First-principles data

crystal, symmetry, system, functional, result
Nb2IrGa3, R-3m, -, r²SCAN+SOC, electronic density of states near the Fermi level (within about 0.2 eV) 0.557 states/eV per atom
TiTa5Ge3, R3, -0.8% biaxial strain in the (0001) plane, SG4, electronic density of states near the Fermi level (within about 0.2 eV) 0.473 states/eV per atom
Rb2ZnPo2, Ibam, -, hybrid DFT (HSE06), calculated bandgap energy 2.0 eV
CaV4O10, Pmm2, spins alternating (100) planes, DFT-PBEsol, electronic density of states near the Fermi level (within about 0.4 eV) 0.287 states/eV per atom; spin polarization near the Fermi level 26.03 %; maximum local spin moment 0.625 μ_B; energy relative to the ferromagnetically initialized configuration 6.13 meV per V atom
RbCuInF6, P312, -, DFT (r2SCAN), power reflection coefficient at 589 nm 3.448 %; n(589 nm) 1.456; k (589 nm) 0.012; n(193 nm) 1.545; k (193 nm) 0.037
CaYB2S6, R-3, at 2 GPa, DFT (LDA), electronic density of states near the Fermi level (within about 0.2 eV) 0.684 states/eV per atom
ScTe2, Immm, +1.5% uniaxial strain along [010], DFT (r2SCAN), atomic volume 28 Å³/atom
IrGe, Pnma, -, rMS-RPBEl, electronic density of states near the Fermi level (within about 0.2 eV) 0.538 states/eV per atom
ZrIr2Si, Cmcm, -0.75% biaxial strain in the (010) plane, DFT-PBEsol, atomic volume 15 Å³/atom
HfZrSTeSe2, Pm, -0.75% biaxial strain in the (100) plane, DFT (LDA), electronic density of states near the Fermi level (within about 0.2 eV) 0.132 states/eV per atom
RuCo2CuNiAl5, Amm2, -, hybrid DFT (HSE06), electronic density of states near the Fermi level (within about 0.2 eV) 0.243 states/eV per atom
C5FeS5, C2/c, -, DFT (LDA), hole eff. mass (directional harmonic avg.) 1.851 m_0